| formula | space group | system | functional | result |
|---|---|---|---|---|
| ScFe2Sn | Fm-3m | no spin | r2SCAN | volume 15 Å³/atom |
| FeNi2SbO6 | R3 | - | r²SCAN+U | net magnetic moment μ 0.5 Bohr magnetons per atom |
| FeReWB6 | Pnma | - | r2SCAN | shear modulus 243 GPa; Young's modulus E 562 GPa |
| VZnO3 | C2/c | - | DFT (HSE06) | bandgap of the HSE06 calculation used as input to G0W0 1.88 eV |
| Ag3InGeO5 | Pna21 | - | r2SCAN | volume 15 Å³/atom |
| BaIrP2O8 | C2/m | - | r²SCAN+rVV10 | heat of formation -2.3 eV per atom |
| MgB12H10 | Imma | - | r2SCAN | heat of formation -0.3 eV per atom |
| VMg4O5 | P-3m1 | - | r2SCAN | K_0 169 GPa |
| ThTe2 | P-62m | - | PBEsol | volume 30 Å³/atom |
| IrBa2O5 | Pnma | - | r2SCAN | net magnetic moment μ 0.0 Bohr magnetons per atom |
| Ca2BaO3 | P63/mmc | - | r2SCAN | net magnetic moment μ 0.0 Bohr magnetons per atom |
| CrAlNiLi2O5 | R3m | - | r²SCAN+U | largest atomic magnetic moment 2.39 μB; J_s 0.27 T; energy of the lowest non-ferromagnetic order relative to the ferromagnetic state -28 meV per magnetic atom |
| NbCrYO6 | P4/nmm | - | r²SCAN+U | heat of formation -2.7 eV per atom |
| CoCuB2O5 | P21/c | - | r²SCAN+U | net magnetic moment μ 0.0 Bohr magnetons per atom |
| BaO | I4/m | - | r2SCAN | net magnetic moment μ 0.0 Bohr magnetons per atom |
| MgGe2Se5 | Pnma | - | r²SCAN+rVV10 | heat of formation -0.6 eV per atom |